{"formula": "amorphous Si₃N₄, surface groups: 4.3 NH₂/nm² + 4.3 NH/nm²", "case": "reaction N-H* + MoCl5 → N-MoCl4* + HCl at a full inhibitor layer of 1,2,4-triazole (bound by triazole + NH2* → C2H2N3* + NH3; 3.4 per nm²), less one molecule per cell,, 1.16 nm² supercell, gas pressure 10 Pa", "xc": "transition-state theory on HSE06-D3(BJ)//r2SCAN+rVV10", "remark": "not checked against measurements; an unconfirmed saddle; its edge-sharing tetrahedra may be unusually reactive; one patch of a glass that a learned potential made; the slab has a lower form; with estimated vibrations", "log10 of the net rate per site in s⁻¹ at 250 °C, ignoring competing reactions": -0.7, "log10 of the net rate per site in s⁻¹ at 400 °C, ignoring competing reactions": 0.8, "log10 of the net rate per site in s⁻¹ at 550 °C, ignoring competing reactions": 0.5}
{"formula": "bare TiN(100)", "case": "reaction Mo(NMe2)4 → C8H23MoN4* + H* (by C-H scission, on the surface's metal atoms; Mo(NMe2)4 = tetrakis(dimethylamido)molybdenum) at a full inhibitor layer of acetic acid (bound by AcOH → C2H3O2* + ½ H2; 5.6 per nm²), 1.78 nm² cell, gas at 10 Pa", "xc": "transition-state theory on r2SCAN+rVV10", "remark": "not checked against measurements; from a constrained structure, not a true saddle; its electronic state is in doubt; the final products' energy is unknown; with estimated vibrations", "log10 of the net rate per site in s⁻¹ at 150 °C, ignoring competing reactions": -40.2, "log10 of the net rate per site in s⁻¹ at 250 °C, ignoring competing reactions": -33.8, "log10 of the net rate per site in s⁻¹ at 350 °C, ignoring competing reactions": -29.5}
{"formula": "clean Ru(0001)", "case": "reaction Hf(NMe2)4 → C8H23HfN4* + H* (by C-H scission; Hf(NMe2)4 = tetrakis(dimethylamido)hafnium) at a full inhibitor layer of methanesulfonic acid (bound by MeSO3H → CH3SO3* + ½ H2; 5.7 per nm²), less one molecule per cell,, 1.57 nm² supercell, gas pressure 10 Pa", "xc": "transition-state theory on r2SCAN+rVV10", "remark": "not checked against measurements; a product has no bond to the surface, and might desorb; assumes that the H is carried off; the inhibitors move aside, over an unknown barrier; with estimated vibrations", "log10 of the net rate per site in s⁻¹ at 150 °C, ignoring competing reactions": 2.0, "log10 of the net rate per site in s⁻¹ at 250 °C, ignoring competing reactions": 0.3, "log10 of the net rate per site in s⁻¹ at 350 °C, ignoring competing reactions": -0.8}
{"formula": "amorphous Al2O3 with 7.2 OH per nm²", "case": "reaction Ru(tmm)(CO)3 → Ru(tmm)(CO)2* + CO (Ru(tmm)(CO)3 = tricarbonyl(trimethylenemethane)ruthenium) at a full inhibitor layer of acetylacetone (enol) (bound by Hacac + OH* → C5H7O2* + H2O; 3.6 per nm²), less one molecule per cell,, 1.11 nm² cell, gas at 10 Pa", "xc": "transition-state theory on r2SCAN+rVV10", "remark": "not checked against measurements; an unconfirmed saddle; one patch of a glass that a learned potential made; the slab has a lower form; with estimated vibrations", "log10 of the net rate per site in s⁻¹ at 150 °C, ignoring competing reactions": -21.2, "log10 of the net rate per site in s⁻¹ at 250 °C, ignoring competing reactions": -17.2, "log10 of the net rate per site in s⁻¹ at 350 °C, ignoring competing reactions": -14.5}
{"formula": "amorphous SiO₂ with 4.1 OH/nm²", "case": "reaction [C7H17NO2Si]H* + MoCl5 → [C7H17NO2Si]MoCl4* + HCl at a full inhibitor layer of (3-aminopropyl)triethoxysilane (bound by APTES + H* → SiC7H18NO2* + C2H6O; 1.4 per nm²), less one molecule per cell,, 1.45 nm² supercell, gas pressure 10 Pa", "xc": "transition-state theory on rev-vdW-DF2//r2SCAN+rVV10", "remark": "not checked against measurements; an unconfirmed saddle; one patch of a glass that a learned potential made; the separated products may be too high; the slab has a lower form; with estimated vibrations", "log10 of the net rate per site in s⁻¹ at 250 °C, ignoring competing reactions": -2.5, "log10 of the net rate per site in s⁻¹ at 400 °C, ignoring competing reactions": -2.1, "log10 of the net rate per site in s⁻¹ at 550 °C, ignoring competing reactions": -1.9}
{"formula": "clean Mo(110)", "case": "reaction C2F3O* → CF3* + CO* at a full inhibitor layer of CF3COOH (bound by CF3COOH → C2OF3* + O* + ½ H2; 3.9 per nm²), 1.54 nm² of surface per supercell", "xc": "transition-state theory on rev-vdW-DF2//r2SCAN+rVV10", "remark": "r2SCAN+rVV10 missed its lab check on layers' densities and losses; faster ways of decomposing weren't searched; the product can fall back, so it assumes a further step that takes 1 s; the products may lie far above their lowest places", "log10 of the net rate per site in s⁻¹ at 150 °C, ignoring competing reactions": -16.4, "log10 of the net rate per site in s⁻¹ at 250 °C, ignoring competing reactions": -13.2, "log10 of the net rate per site in s⁻¹ at 350 °C, ignoring competing reactions": -11.1, "log10 of the net rate per site in s⁻¹ at 450 °C, ignoring competing reactions": -9.6}
{"formula": "amorphous MoO3 with 4.1 OH per nm² (a model of molybdenum's native oxide)", "case": "reaction Hf(OtBu)4 → Hf(OtBu)3* + OtBu* (Hf(OtBu)4 = tetrakis(tert-butoxo)hafnium), 1.46 nm² cell, gas at 10 Pa", "xc": "transition-state theory on HSE06-D3(BJ)//r2SCAN+rVV10", "remark": "r2SCAN+rVV10 missed its lab check on sticking probabilities; crowded by its periodic images; from a constrained structure, not a true saddle; one patch of a glass that a learned potential made; the product can fall back, so it assumes a further step that takes 1 s; with estimated vibrations", "log10 of the net rate per site in s⁻¹ at 150 °C, ignoring competing reactions": 3.9, "log10 of the net rate per site in s⁻¹ at 250 °C, ignoring competing reactions": 0.1, "log10 of the net rate per site in s⁻¹ at 350 °C, ignoring competing reactions": -2.7, "log10 of the net rate per site in s⁻¹ at 450 °C, ignoring competing reactions": -4.7}
{"formula": "clean W(110)", "case": "reaction HfCl4 → HfCl3* + Cl* at a full inhibitor layer of diethyl disulfide (bound by Et2S2 → 2 C2H5S*; 2.7 per nm²), 1.48 nm² supercell, gas pressure 10 Pa", "xc": "transition-state theory on r2SCAN+rVV10", "remark": "not checked against measurements; from a constrained structure, not a true saddle; the inhibitors move aside, over an unknown barrier; the product can fall back, so it assumes a further step that takes 1 s; the top may be a constrained point on the way into the layer; with estimated vibrations", "log10 of the net rate per site in s⁻¹ at 150 °C, ignoring competing reactions": -7.4, "log10 of the net rate per site in s⁻¹ at 250 °C, ignoring competing reactions": -8.7, "log10 of the net rate per site in s⁻¹ at 350 °C, ignoring competing reactions": -9.5}
{"formula": "Cu₂O(100) with 5.6×10¹⁴ cm⁻² bridging OH (copper native oxide model)", "case": "reaction HfI4 → HfI3* + I* (with one of the surface's OH pulled off it and onto the Hf in the product's settled form), 1.43 nm² supercell, gas pressure 10 Pa", "xc": "transition-state theory on HSE06-D3(BJ)//r2SCAN+rVV10", "remark": "r2SCAN+rVV10 missed its lab check on sticking probabilities; a lower path may exist; includes a rearrangement of the surface; the saddle covers only part of the step", "log10 of the net rate per site in s⁻¹ at 150 °C, ignoring competing reactions": 4.0, "log10 of the net rate per site in s⁻¹ at 250 °C, ignoring competing reactions": 3.9, "log10 of the net rate per site in s⁻¹ at 350 °C, ignoring competing reactions": 3.9, "log10 of the net rate per site in s⁻¹ at 450 °C, ignoring competing reactions": 3.9}
{"formula": "amorphous TiO₂ with 4.1 OH/nm²", "case": "reaction O-H* + Ru(EtCp)2 → O-Ru(EtCp)* + EtCpH (Ru(EtCp)2 = bis(ethylcyclopentadienyl)ruthenium) at a full inhibitor layer of aniline (bound by aniline + OH* → C6H6N* + H2O; 2.7 per nm²), 1.46 nm² supercell, gas pressure 10 Pa", "xc": "transition-state theory on r2SCAN+rVV10", "remark": "not checked against measurements; one patch of a glass that a learned potential made; with estimated vibrations", "log10 of the net rate per site in s⁻¹ at 150 °C, ignoring competing reactions": -20.2, "log10 of the net rate per site in s⁻¹ at 250 °C, ignoring competing reactions": -16.6, "log10 of the net rate per site in s⁻¹ at 350 °C, ignoring competing reactions": -14.2}
{"formula": "amorphous HfO₂ with 6.7 OH/nm²", "case": "reaction O-H* + HfCl4 → O-HfCl3* + HCl at a full inhibitor layer of trimethoxy(propyl)silane (bound by Si(nPr)(OMe)3 + H* → SiC5H13O2* + CH4O; 2.5 per nm²), less one molecule per cell,, 1.19 nm² supercell, gas pressure 10 Pa", "xc": "transition-state theory on HSE06-D3(BJ)//r2SCAN+rVV10", "remark": "not checked against measurements; one patch of a glass that a learned potential made; with estimated vibrations", "log10 of the net rate per site in s⁻¹ at 150 °C, ignoring competing reactions": 4.0, "log10 of the net rate per site in s⁻¹ at 250 °C, ignoring competing reactions": 4.1, "log10 of the net rate per site in s⁻¹ at 350 °C, ignoring competing reactions": 4.1}
{"formula": "Cl-capped silicon (100)-(2×1) surface, one Cl on each atom of the dimers", "case": "reaction Mo(CO)6 → Mo(CO)5* + CO, 1.18 nm² supercell, gas pressure 10 Pa", "xc": "transition-state theory on r2SCAN+rVV10", "remark": "this method missed its lab check on sticking probabilities", "log10 of the net rate per site in s⁻¹ at 150 °C, ignoring competing reactions": -14.2, "log10 of the net rate per site in s⁻¹ at 250 °C, ignoring competing reactions": -11.3, "log10 of the net rate per site in s⁻¹ at 350 °C, ignoring competing reactions": -9.3, "log10 of the net rate per site in s⁻¹ at 450 °C, ignoring competing reactions": -7.8}
{"formula": "Si₀.₅Ge₀.₅(100)(2×1) at 1 ML H coverage (one H on each dimer atom)", "case": "reaction Ge2H6 → GeH3* + GeH3* (opening one of the surface's Si-Ge bonds), 1.22 nm² supercell, gas pressure 10 Pa", "xc": "transition-state theory on HSE06-D3(BJ)//r2SCAN+rVV10", "remark": "r2SCAN+rVV10 missed its lab check on sticking probabilities; a lower path may exist; one random arrangement of the alloy; the product can fall back, so it assumes a further step that takes 1 s; with estimated vibrations", "log10 of the net rate per site in s⁻¹ at 150 °C, ignoring competing reactions": -24.2, "log10 of the net rate per site in s⁻¹ at 250 °C, ignoring competing reactions": -21.9, "log10 of the net rate per site in s⁻¹ at 350 °C, ignoring competing reactions": -20.4, "log10 of the net rate per site in s⁻¹ at 450 °C, ignoring competing reactions": -19.3}
{"formula": "clean C54-TiSi₂(001) surface", "case": "reaction [C4H10O3P]* + Ru(tmm)(CO)3 → [C4H10O3P]Ru(tmm)(CO)2* + CO (Ru(tmm)(CO)3 = tricarbonyl(trimethylenemethane)ruthenium) at a full inhibitor layer of butylphosphonic acid (bound by BuPO3H2 → PC4H10O3* + H*; 3.8 per nm²), less one molecule per cell,, 1.57 nm² supercell, gas pressure 10 Pa", "xc": "transition-state theory on r2SCAN+rVV10", "remark": "not checked against measurements; an unconfirmed saddle; the slab has a lower form; with estimated vibrations", "log10 of the net rate per site in s⁻¹ at 150 °C, ignoring competing reactions": -16.1, "log10 of the net rate per site in s⁻¹ at 250 °C, ignoring competing reactions": -13.5, "log10 of the net rate per site in s⁻¹ at 350 °C, ignoring competing reactions": -11.6}
{"formula": "clean Cu(111)", "case": "reaction HfCp(NMe2)3 → Hf(C5H5)(NMe2)2* + NMe2* (HfCp(NMe2)3 = (cyclopentadienyl)tris(dimethylamido)hafnium) at a full inhibitor layer of methanesulfonic acid (bound by MeSO3H → CH3SO3* + ½ H2; 5.4 per nm²), less one molecule per cell,, 1.48 nm² supercell, gas pressure 10 Pa", "xc": "transition-state theory on optB88-vdW//r2SCAN+rVV10", "remark": "not checked against measurements; an unconfirmed saddle; the inhibitors move aside, over an unknown barrier; the product can fall back, so it assumes a further step that takes 1 s; the reference layer relaxed to a lower form; with estimated vibrations", "log10 of the net rate per site in s⁻¹ at 150 °C, ignoring competing reactions": -21.5, "log10 of the net rate per site in s⁻¹ at 250 °C, ignoring competing reactions": -20.7, "log10 of the net rate per site in s⁻¹ at 350 °C, ignoring competing reactions": -20.1}
{"formula": "hydroxylated ZrO₂(1̄11) in the monoclinic phase, with 4.5 bridging OH/nm²", "case": "reaction O-H* + Hf(NMe2)4 → O-Hf(NMe2)3* + HNMe2 (Hf(NMe2)4 = tetrakis(dimethylamido)hafnium) at a full inhibitor layer of butanethiol (bound by BuSH + OH* → C4H9S* + H2O; 3.0 per nm²), less one molecule per cell,, 1.33 nm² supercell, gas pressure 10 Pa", "xc": "transition-state theory on ωB97M-V//r2SCAN+rVV10", "remark": "not checked against measurements; an unconfirmed saddle; the separated products may be too high; with estimated vibrations", "log10 of the net rate per site in s⁻¹ at 150 °C, ignoring competing reactions": 4.1, "log10 of the net rate per site in s⁻¹ at 250 °C, ignoring competing reactions": 2.9, "log10 of the net rate per site in s⁻¹ at 350 °C, ignoring competing reactions": 1.2}